DFT results

Calculations on an O atom (bonded to 2 Ga and 1 Zn; 3.18 Å from the defect) at interstitial H (charge -1; as H on metal; nearest metals Zn at 1.7 Å, Ga at 1.7 Å, Ga at 3.2 Å, Ga at 3.3 Å and Ga at 3.4 Å) in amorphous ternary oxide containing gallium and zinc in a mole ratio of 2 to 1 with r2SCAN meta-GGA (remark: such values missed their lab check; a learned potential made the glass; usually not the lowest form at this charge; includes a lasting rearrangement of the glass; the sign means little, as η is near 1) yield an electric quadrupole coupling constant C_Q of the O-17 nucleus of 5.65 MHz and an EFG asymmetry parameter η of 0.95.

Calculations on an O atom (bonded to 2 Ga and 1 Zn at 1.85 to 2.04 Å) in amorphous ternary oxide containing gallium and zinc in a mole ratio of 1 to 2 (undefected host, quenched structure no. 4) with r²SCAN with semicore states (remark: such values missed their lab check; a learned potential made the glass) yield an electric quadrupole coupling constant C_Q of the O-17 nucleus of 4.95 MHz.